Computed values

We ran r²SCAN+SOC on monoclinic Ag₂BiAsO₆ in C2 (+2.4% axial strain along [100] at fixed cross-section) and found that its calculated electronic band gap is 0.00 eV.
We ran HSE06 on monoclinic AuAlS₂ in P2/c (uniaxial strain ε = +2.25% along [001]) and found that its calculated electronic band gap is 1.50 eV.
Experiment gives unstrained Si (phase not stated) a band gap of 1.12 eV (near room temperature). We ran r²SCAN on monoclinic Si (silicon) in C2/m (uniaxial strain ε = +1% along [100]) and found that its calculated electronic band gap is 0.47 eV.
We ran HSE06 on orthorhombic ordered In₀.₂Ga₀.₈P₀.₆As₀.₄ in Imm2 (in the unit cell of InAl₄P₃As₂) and found that its calculated electronic band gap is 1.73 eV.